DFT results

When the In<sub>Ge</sub> defect (4-fold site) in Ga1 Ge3 Ni4 Sc2 (space group P-4m2) (sublattice concentration 1/12) is calculated with r2SCAN+SOC, the density of states within about 0.4 eV of the Fermi energy is 0.616 states/eV per atom.
When the Sb<sub>Sn</sub> defect (3-fold site) in Ge4 Se1 Sn2 Te5 (space group P3m1) (sublattice concentration 1/6) is calculated with HSE06 hybrid DFT, the computed width of the largest electronic gap close to E<sub>F</sub> is 0.215 eV and the computed energy separation between the highest filled and lowest empty states is 0.000 eV.
When the neutral Al<sub>Rh</sub> defect in Al5 Rh1 W2 (space group P4/mmm) (32-atom host supercell) is calculated with r2SCAN meta-GGA, the mean outward NN displacement Δr around the defect is -0.005 Å and the maximum atomic displacement in the host lattice is 0.130 Å.
When Cs1 S2 Yb1 (11-20) (space group R-3m) (7.9 Å thick film) is calculated with HSE12s (remark: doubtful: it includes the strain energy of another functional's geometry), the E<sub>surf</sub> is 0.50 J m-2.
When barium nickel fluoride (BaNiF<sub>4</sub>) (space group Cmc2<sub>1</sub>) is calculated with GGA-PBEsol, the E<sub>f</sub> is -2.76 eV per atom.
We ran HSE06 hybrid DFT on N substituting for O (site 3 of 3) in Sn5O6 (space group P21/c) (8.33% N) and found that its computed width of the largest electronic gap close to E<sub>F</sub> is 1.240 eV and its computed energy separation between the highest filled and lowest empty states is 0.000 eV.
When BaPdSn3 (space group I4mm) is calculated with HSE06 hybrid DFT (remark: doubtful: it includes the strain energy of another functional's geometry), the E<sub>f</sub> is -0.72 eV per atom.
When Hf1 Rh1 Si1 (001) (space group Pnma) (11.1 Å thick film) is calculated with MS0 (remark: doubtful: it includes the strain energy of another functional's geometry), the E<sub>surf</sub> is 2.65 J m-2.
When As2 Se1 Si1 Y4 (space group I-4m2) is calculated with DFT-LDA (remark: doubtful: it includes the strain energy of another functional's geometry), the E<sub>f</sub> is -1.49 eV per atom.
We ran HSE06 hybrid DFT on the (10-10) surface of RuCoNi2 (space group R-3m) (6.6 Å film) and found that its computed band gap is 0.00 eV.
We ran DFT-LDA on the (100) surface of Zn6S5Te (space group C2) (11.6 Å film) and found that its electron affinity (EA) is 3.99 eV.
We ran GGA-PBEsol on Sb1 Se1 U1 (100) (space group P4/nmm) (6.1 Å thick film) and found that its work function is 3.93 eV.